Simulation summary

Calculations on a surface Ni atom (bonded to H and 4 Si, and to Al of the adsorbate; 0.1 Å above the adsorbate-free surface's top heavy atom) beside reacted AlH3(NMe3) (split into C3H11AlN (on Ni and Si) and H (on Si)) on bare NiSi(010), in the setting Pnma, whose b is the shortest axis (coverage 0.89 per nm²) with RPBE ΔSCF on r²SCAN+rVV10 geometries (remark: its lab check passed, but had no case like this; the thin slab distorts; the surface is metastable, as it has a lower form; other products may be lower) yield a Ni 2p3/2 core-level shift with respect to the substrate line of -0.16 eV.